| Crystal | Symmetry | System | Functional | Result |
|---|---|---|---|---|
| Mo3Nb | Fm-3m | - | HSE06 | density of states within about 0.2 eV of the Fermi level 0.418 states/eV per atom; mean Fermi velocity 8.572 10⁵ m/s; shear modulus (Hill average) 114.9 GPa; Young's modulus (Hill average) 301.1 GPa; elastic constant C11 490.1 GPa; elastic constant C12 151.4 GPa |
| Au2BrCs3 | Immm | at 2 GPa | r2SCAN | theoretical smallest direct gap 2.823 eV |
| Ag4Br5Na | I4/mmm | +1.6% biaxial strain in the (001) plane | GFN1-xTB (tight binding) | energy relative to the unstrained cell 2.916 meV/atom; mean in-plane stress, positive in tension 1.119 GPa |
| CuO2Tl | R-3m | - | LDA | theoretical band gap 0.00 eV |